Calculations on the gas-phase reaction Si(CH3)3(N(CH3)2) + Si(OCH3)(OSiH3)3 → Si(CH3)3(OSi(OSiH3)3) + N(CH3)3 (second reactant: a molecular model of a methoxy group; surface modeled: silica) with ωB97M-V//ωB97X-D3(BJ) (remark: not checked against measurements) yield an activation enthalpy at 298 K (from separated reactants, singlet path) of 254.2 kJ/mol.

With PBEsol on HSE06 geometries, we obtain for the vacancy–Al complex (V_{Ga}–Al_{Ga}) in monoclinic Ga2O3 (charge -1, spin 1, on the Ga site with 4 O at a mean 1.84 Å and the Ga site with 4 O at a mean 1.84 Å, about C2h symmetry, nucleus: Ga with 6 O at 1.92 to 2.09 Å, 1.97 Å from the atom with the most spin, mean of 4 alike) (remark: the isotropic part lacks core polarization) an isotropic ⁶⁹Ga hyperfine coupling a of -46.6 MHz and an axial ⁶⁹Ga hyperfine coupling b (A∥ = a + 2b) of 0.08 MHz.

With r2SCAN ΔSCF on r2SCAN+rVV10 geometries, we obtain for an O atom (bonded to C and Al, and to Ru of the surface) of intact adsorbed AlMe2(OiPr) on clean Ru(0001) surface (surface concentration Γ = 0.99 nm⁻²) (remark: not checked against measurements; at best metastable, as a reacted form is lower) a core-level O 1s binding-energy shift (relative to O bonded to C and Al in gaseous AlMe2(OiPr), after adding the adsorbate-free surface's work function) of -0.34 eV, an initial-state part of the O 1s shift (relative to O bonded to C and Al in gaseous AlMe2(OiPr), after adding the adsorbate-free surface's work function) of 2.31 eV and a final-state (screening) part of the O 1s shift (relative to O bonded to C and Al in gaseous AlMe2(OiPr), after adding the adsorbate-free surface's work function) of -2.65 eV.

With r²SCAN, we obtain for polar Pca2₁ HfO2 containing Mg on 3.12% of cation sites together with compensating O-site vacancies on 1.56% of O sites ((001) layer strained biaxially by +1%, random alloy modelled by a single Hf31MgO63 SQS, no domain walls, long axis as 1 and polarization direction as 3, fluorite taken as the nonpolar reference) (remark: not checked against measurements) a piezoelectric constant e33 of -1.51 C/m², a piezoelectric constant e31 of -2.40 C/m², a piezoelectric constant e32 of -1.59 C/m², a piezoelectric constant e15 of -0.45 C/m² and a piezoelectric constant e24 of 0.49 C/m².

Calculations on a surface Cu atom (bonded to 8 Cu; level with the surface's top heavy atom; one of 16 alike) of clean Cu(100) surface with RPBE ΔSCF on r2SCAN+rVV10 geometries yield a core-level Cu 2p3/2 binding energy (from the Fermi level, calibrated to one measured line) of 932.44 eV and a core-level Cu 2p3/2 binding-energy shift (relative to the substrate's own line) of -0.37 eV.

With PBEsol on rescaled r2SCAN geometries (VASP), we obtain for interstitial Cu at the antiphase boundary on (110) in gallium arsenide (GaAs) (No. 216) (boundary laterally shifted from the ideal geometry, q = +1, referenced to the defect's lowest-energy bulk site) (remark: not checked against measurements) a site energy (1.9 Å from the fault's middle, beside 3 As and 3 Ga) of -0.060 eV.

With ωB97M(2) with measured sublimation enthalpies and rev-vdW-DF2's formation energy of the solid, we obtain for the reaction Ir(EtCp)(cod)(g) + AlH(CH3)2(g) → IrAl(s) + 17/7 cyclo[C(CCH2)CHCHCHCH](g) + 47/7 H2(g) (cod: 1,5-cyclooctadiene) (remark: the same calculation in ωB97M-V missed its lab check) a reaction enthalpy at 298 K of 6.70 eV.

Calculations on gaseous GeH3CH2CH3 with ωB97X-D3(BJ) yield a dipole moment of 0.81 D.

With HSE06 on r2SCAN geometries, we obtain for a Ga atom (neighbours O at 1.85, 1.88, 1.89 and 1.96 Å; nearest metal Ga at 2.93 Å; 5.03 Å from the defect) at an O vacancy holding two H (charge +1; as H2; the missing O was bonded to 3 Ga; nearest metals Ga at 1.9 Å, Ga at 2.4 Å, Ga at 2.8 Å, Ga at 3.0 Å and Ga at 3.2 Å) in amorphous InGaZnO_x (In/Ga/Zn molar ratio 1/4/1) (remark: a learned potential made the glass; this form is never the stable one in HSE06) a net s spin on the atom (in its PAW sphere) of 0.003 electrons, a net p spin on the atom (in its PAW sphere) of 0.002 electrons and a net d spin on the atom (in its PAW sphere) of 0.000 electrons.

Calculations on the reaction N-H* + IMe → N* and (IMe·H)* (IMe = 1,3-dimethylimidazol-2-ylidene) on amorphous Si3N4 film surface with NH2 and NH site densities of 4.3 and 4.3 nm⁻², respectively (surface cell area 1.16 nm²) with r2SCAN+rVV10 (remark: not checked against measurements; its edge-sharing tetrahedra may be unusually reactive; one patch of a glass that a learned potential made; the slab has a lower form) yield a reaction energy (from the separated reactants to the adsorbed products) of -0.59 eV.

Calculations on an added N atom (bonded to 3 C at 1.56 to 1.57 Å; 0.9 Å into the 4H-SiC from the interface at the Si face (0001) of 4H-SiC) at a C dangling bond (backed by three C, a C on a Si site of the top layer) with N in place of the C (charge 0; 0.9 Å into the 4H-SiC from the interface at the Si face (0001) of 4H-SiC) in a stack of model 4 of SiO2 on polar 4H-SiC surfaces with PBEsol ΔSCF on HSE06 geometries (remark: atoms' shifts narrowly missed their lab check; one small model of the interface) yield a core-level N 1s binding energy (from the valence band maximum of 4H-SiC, calibrated to one measured line) of 398.31 eV.

Calculations on the gas-phase abstraction RuCl4 + SiH3 → RuCl3 + SiH3Cl with transition-state theory with Eckart tunneling on PBE0-D3(BJ)//ωB97X-D3(BJ) (remark: not checked against measurements; in ωB97M-V at 300 °C it's limited by collisions, so only an upper bound; a ground state's spin is unsure; needs a change of spin, so may be far slower; overstated, as the saddle lies below the reactants) yield a log10 of the rate constant in cm³ molecule⁻¹ s⁻¹ (100 °C, quartet path, high-pressure limit) of -9.4, a log10 of the rate constant in cm³ molecule⁻¹ s⁻¹ (200 °C, quartet path, high-pressure limit) of -9.3, a log10 of the rate constant in cm³ molecule⁻¹ s⁻¹ (300 °C, quartet path, high-pressure limit) of -9.3 and a log10 of the rate constant in cm³ molecule⁻¹ s⁻¹ (400 °C, quartet path, high-pressure limit) of -9.2.

With HSE06 on r2SCAN geometries, we obtain for an O atom (bonded to 3 In and 1 Zn; 2.97 Å from the defect) at interstitial H (charge +1; as a hydroxyl; nearest metals Zn at 2.3 Å, Zn at 2.4 Å, Zn at 2.8 Å, In at 2.9 Å and Zn at 2.9 Å) in amorphous InGaZnO_x (In/Ga/Zn molar ratio 4/2/3) (remark: such values missed their lab check; a learned potential made the glass) a quadrupole coupling C_Q of ¹⁷O of 3.10 MHz.

Calculations on the reaction O-H* + Ru(tmm)(CO)3 → O-Ru(CO)3(tmm·H)* (Ru(tmm)(CO)3 = tricarbonyl(trimethylenemethane)ruthenium) at a full inhibitor layer of butanethiol (bound by BuSH + OH* → C4H9S* + H2O; 2.7 per nm²), less one molecule per cell, on a-TiO2 with a surface OH coverage of 4.1 per nm² (lateral cell area 1.46 nm², under 10 Pa of gas) with transition-state theory on ωB97M-V//r2SCAN+rVV10 (remark: not checked against measurements; one patch of a glass that a learned potential made; the product can fall back, so it assumes a further step that takes 1 s; with estimated vibrations) yield a log10 of the net rate per site in s⁻¹, ignoring competing reactions (150 °C) of -5.4, a log10 of the net rate per site in s⁻¹, ignoring competing reactions (250 °C) of -4.9 and a log10 of the net rate per site in s⁻¹, ignoring competing reactions (350 °C) of -6.2.

Calculations on an In atom (bonded to 5 O; to 6 O without the defect; 2.54 Å from the defect) at an O vacancy (charge +2; the missing O was bonded to 3 In and 1 Ga; nearest metals In at 2.1 Å, Ga at 2.3 Å, In at 2.5 Å, In at 3.0 Å and Ga at 3.3 Å) in amorphous InGaZnO4 with r²SCAN (remark: not checked against measurements; a learned potential made the glass; includes a lasting rearrangement of the glass; without the cell's charged background, about 0.2 eV higher per unit of positive charge; with the core hole its sign may differ) yield an initial-state In 1s binding-energy shift (relative to its element's mean in the defect-free film) of 0.23 eV and an initial-state In 1s binding-energy shift (relative to the same atom without the defect) of 0.50 eV.

Calculations on MoO2Cl2 adsorbed on a full inhibitor layer of butylphosphonic acid (bound by BuPO3H2 + H* → PC4H10O3* + H2; 5.1 per nm²), less one molecule per cell, on Si(100)-(2×1):H with one H per dimer atom (lateral cell area 1.18 nm², under 10 Pa of gas) with transition-state theory on optB88-vdW//r2SCAN+rVV10 (remark: not checked against measurements; with estimated vibrations) yield a log10 of the equilibrium fractional coverage by the intact molecule, ignoring reactions (400 °C) of -6.7.

Calculations on wurtzite-type AlN with In substituting 25% of the cations in c-axis-oriented columns (unstrained Al36In12N48 supercell) with LDA (remark: the same calculation in r2SCAN+rVV10 missed its lab check) yield an electromechanical coupling kt² of 6.2 %.

With HSE06, we obtain for interstitial Si (Si_{i}) in gallium antimonide (GaSb) a distance from the Si atom to its nearest neighbour, Ga (charge +1) of 2.64 Å and a distance from the Si atom to its nearest neighbour, Ga (charge 0) of 2.52 Å.

Calculations on the gas-phase reaction SbH2(NEtMe) → SbH2 + NEtMe with a collision-limit estimate on PBE0-D3(BJ) (remark: not checked against measurements) yield a log10 of an upper bound on the high-pressure rate constant in s⁻¹ (200 °C) of -2.2, a log10 of an upper bound on the high-pressure rate constant in s⁻¹ (300 °C) of 1.4 and a log10 of an upper bound on the high-pressure rate constant in s⁻¹ (400 °C) of 4.0.

Calculations on the reaction CH* → C* + H* on Ni/Si-terminated NiSi(010) (axes b < a < c) with r2SCAN+rVV10//rev-vdW-DF2 (remark: the same calculation in rev-vdW-DF2 missed its lab check) yield an activation barrier from the adsorbed reactant of 1.01 eV.

Calculations on an In atom (bonded to 5 O; 3.45 Å from the defect) at an O vacancy holding two H (charge 0; as two H on metals; the missing O was bonded to 3 In; nearest metals In at 1.7 Å, In at 2.3 Å, In at 2.3 Å, In at 3.1 Å and In at 3.6 Å) in amorphous InGaZnO_x (In/Ga/Zn molar ratio 10/1/1) with r²SCAN (remark: such values missed their lab check, which had only other elements; a learned potential made the glass) yield a quadrupole coupling C_Q of ¹¹⁵In of -253 MHz and a field-gradient asymmetry η of 0.56.

Calculations on Co on Ni's site at the antiphase boundary on (112) in NiAl intermetallic (No. 221) (one half-crystal displaced by 1/2[11-1] relative to the other) with r²SCAN yield a Bader charge of Co (on the site nearest the fault plane) of -1.25 e, a distance from Co to its nearest atom (on the site nearest the fault plane) of 2.463 Å, a Bader charge of Co (far from the fault) of -1.98 e, a distance from Co to its nearest atom (far from the fault) of 2.48 Å and a relaxation volume (far from the fault) of 0.1 Å³.

With HISS, we obtain for a vacancy on the Zr sublattice (V_{Zr}) in baddeleyite (ZrO2) (net spin moment: 1 μB for charge -1, 0 μB for charge -2, metastable defect configuration for charge -1) (remark: one charge is never the lowest (negative U); such values missed their lab check) a vertical emission energy if radiative (electron capture at charge -1) of 1.83 eV and a vertical photoionization energy (electron release from charge -2) of 5.28 eV.

With PBEsol (partly with r2SCAN force constants) + T-matrix and Boltzmann transport, we obtain for In on the C site (In_{C}) in 3C-SiC (+2 charge state with 3 unpaired e⁻, excluding scattering by free carriers) (remark: the same calculation in r2SCAN missed its lab check on dopants that give free carriers; the defect's scattering is probably a little low; leaves out scattering by the defect's spin or reorientation; may not be converged in the phonon mesh; from a small supercell, whose images affect the defect strongly) a threshold defect concentration (lowering the lattice thermal conductivity at 300 K by 10%) of 3.4e+18 cm⁻³ and a threshold defect concentration (lowering the lattice thermal conductivity at 300 K by 50%) of 4.5e+19 cm⁻³.

Calculations on the gas-phase dissociation SiCl3(OPh) → SiCl2(OPh) + Cl with B2GP-PLYP-D3(BJ)//ωB97X-D3(BJ) (remark: not checked against measurements) yield a bond dissociation energy at 0 K of 4.75 eV.

With ωB97M-V//ωB97X-D3(BJ), we obtain for the gas-phase dissociation MoF5(SMe)⁺ → MoF5⁺ + SMe (remark: not checked against measurements) a dissociation energy at 0 K of 1.79 eV.

Calculations on an O atom (bonded to 4 In; 2.76 Å from the defect) at an O vacancy (charge +2; the missing O was bonded to 3 In; nearest metals In at 2.2 Å, In at 2.3 Å, In at 2.3 Å, In at 3.6 Å and In at 3.6 Å) in amorphous ternary oxide containing indium and gallium in a mole ratio of 3 to 1 with r²SCAN (remark: such values missed their lab check; a learned potential made the glass) yield a quadrupole coupling C_Q of ¹⁷O of 3.71 MHz and a field-gradient asymmetry η of 0.60.

Calculations on the gas-phase dissociative ionization e⁻ + Hf(NMe2)3(OEt) → Hf(NMe2)2(OEt)⁺ + NMe2 + 2 e⁻ with ωB97M-V//ωB97X-D3(BJ) (remark: not checked against measurements) yield a thermochemical threshold energy at 0 K of 9.51 eV.

With ωB97M-V without VV10//ωB97X-D3(BJ), we obtain for gaseous Al(NMe2)2 (name: bis(dimethylamido)aluminium) a dipole moment of 0.35 D.

With r2SCAN+rVV10, we obtain for the reaction Si2H6(g) → SiH3* + SiH3* (dissociative adsorption) at the two atoms of one dimer (bare Si and bare Si) on Si(001)-2×1 with H background coverage around the reaction site and one Ga atom just beneath that site (2.36 nm² supercell) (remark: not checked against measurements) an adsorption energy before reaction (negative if bound) of -0.46 eV and a reaction energy (from the separated reactants to the product) of -1.93 eV.

Calculations on a stack of HfO2/SiO2 on Si(001) (model 2) (interface 4, the lower (001) face of Si against SiO2) with TASK (remark: one small model of the interface; the same calculation in HSE06 missed its lab check) yield a valence band offset (VBM of Si less that of amorphous SiO2) of 3.48 eV and a conduction band offset (CBM of amorphous SiO2 less that of Si) of 4.01 eV.

With ωB97M-V/SMD//B3LYP-D4 with no outer waters, we obtain for the aqueous-phase transformation of the distorted octahedral complex [VO2Cl(H2O)3] into the trigonal bipyramidal complex [VO2Cl(H2O)2] (both singlets) (mass-balanced with liquid-phase water) (remark: not checked against measurements) a standard Gibbs energy change at 25 °C of 2.9 kJ/mol.